Simulation summary

At the DFT-PBE level, O6Pb2SnZr (Pmm2, No. 25) (+1.5% uniaxial strain along [100]) shows an energy relative to the unstrained cell of 1.726 meV/atom and a uniaxial stress, positive in tension of 2.661 GPa.
According to GFN1-xTB (tight binding), ordered Ge0.75Si0.25 (P-3m1, No. 164) (-0.8% uniaxial strain along [0001]) has an energy relative to the unstrained cell of 0.555 meV/atom and a uniaxial stress, positive in tension of -0.952 GPa.
According to PET-OMAD-S (machine-learned potential), hexagonal CsMgCl3 (P63/mmc) (-4.5% biaxial strain in the (0001) plane) has an energy relative to the unstrained cell of 16.09 meV/atom and a mean in-plane stress, positive in tension of -2.411 GPa.
At the revPBE+D3(BJ) level, zincblende CGe (F-43m, No. 216) (+2% biaxial strain in the (001) plane, other dimensions held) shows an energy relative to the unstrained cell of 12.35 meV/atom and a mean in-plane stress, positive in tension of 8.006 GPa.
According to GFN1-xTB (tight binding), GaAl5P6 (Cm) (+1% biaxial strain in the (100) plane) has an energy relative to the unstrained cell of 1.352 meV/atom and a mean in-plane stress, positive in tension of 0.980 GPa.
According to MACE-MPA-0 (machine-learned potential), Ti3TaCo12 (R-3m) (+1.2% biaxial strain in the (0001) plane) has an energy relative to the unstrained cell of 4.345 meV/atom and a mean in-plane stress, positive in tension of 4.809 GPa.
According to GFN1-xTB (tight binding), In5P4Sb (I-4m2) (+2% uniaxial strain along [100]) has an energy relative to the unstrained cell of 2.066 meV/atom and a uniaxial stress, positive in tension of 1.199 GPa.
At the CHGNet 0.3.0 (machine-learned potential) level, rock-salt LiCl (Fm-3m) (-2% biaxial strain in the (001) plane) shows an energy relative to the unstrained cell of 2.341 meV/atom and a mean in-plane stress, positive in tension of -1.240 GPa.
According to CHGNet 0.3.0 (machine-learned potential), B3 AlAs (+1% biaxial strain in the (001) plane) has an energy relative to the unstrained cell of 0.430 meV/atom and a mean in-plane stress, positive in tension of 0.460 GPa.
At the rigid-ion Morse (force field) level, ordered Sn0.75Si0.25O2 (R-3, No. 148) (+1.6% biaxial strain in the (0001) plane) shows an energy relative to the unstrained cell of 8.917 meV/atom and a mean in-plane stress, positive in tension of 8.403 GPa.
At the DFT-PBE level, ordered Ba0.5Sr0.5TiO3 (P4mm, No. 99) (+2.4% uniaxial strain along [100], other dimensions held) shows an energy relative to the unstrained cell of 5.890 meV/atom and a uniaxial stress, positive in tension of 5.887 GPa.
At the PET-MAD-S 1.6 (machine-learned potential) level, TaTi4C5 (R-3m) (-1.5% uniaxial strain along [0001]) shows an energy relative to the unstrained cell of 2.827 meV/atom and a uniaxial stress, positive in tension of -5.663 GPa.